(10-10) face of GaN with all outermost Ga singly NH2-terminated and all outermost N singly H-terminated, reaction N-H* + WF6 → N-WF5* + HF (first ligand exchange), cell area 0.99 nm² / rev-vdW-DF2//r2SCAN+rVV10 (remark: not checked against measurements; other bonds change too) / reaction energy from separated reactants to separated products -0.97 eV / energy of the adsorbed products relative to the separated reactants, prior to desorption -1.47 eV / desorption energy E_des of the gaseous product 0.50 eV
bare Ag(111), ordered monolayer of the thiol C7H8S (R-SH → RS* + ½ H2, R = benzyl), 4.63 molecules per nm², 2 per cell / rev-vdW-DF2 (remark: this kind of calculation missed its lab check; without the metal adatoms that real thiolates bind; such tilts were far too large) / average inclination of the tails to the substrate normal 15.5 °